Computed values

- glassy Ag<sub>6</sub>Si<sub>25</sub>Se<sub>69</sub>: r²SCAN with HSE06's shift (remark: a learned potential made the glass) n (λ = 1550 nm) 2.492
- glassy Ge<sub>42</sub>Sb<sub>23</sub>Se<sub>35</sub>: r²SCAN with HSE06's shift (remark: a learned potential made the glass) n (λ = 1550 nm) 4.416
- glassy Sn<sub>12</sub>Ge<sub>34</sub>Se<sub>54</sub>: r²SCAN with HSE06's shift (remark: a learned potential made the glass) n (λ = 1550 nm) 3.309
- glassy Ge<sub>18</sub>Sb<sub>20</sub>Te<sub>62</sub>: r²SCAN with HSE06's shift (remark: a learned potential made the glass) n (λ = 1550 nm) 4.845
- glassy Ga<sub>14</sub>Ge<sub>38</sub>Se<sub>48</sub>: r²SCAN with HSE06's shift (remark: a learned potential made the glass) n (λ = 1550 nm) 3.382
- amorphous Ge44Sb17Se39: r²SCAN with HSE06's shift (remark: a learned potential made the glass) n (λ = 1550 nm) 4.180
- glassy Si<sub>28</sub>Te<sub>72</sub>: r²SCAN with HSE06's shift (remark: a learned potential made the glass) n (λ = 1550 nm) 2.948
- glassy Ge<sub>32</sub>As<sub>12</sub>Te<sub>28</sub>Se<sub>28</sub>: r²SCAN with HSE06's shift (remark: a learned potential made the glass) n (λ = 1550 nm) 3.355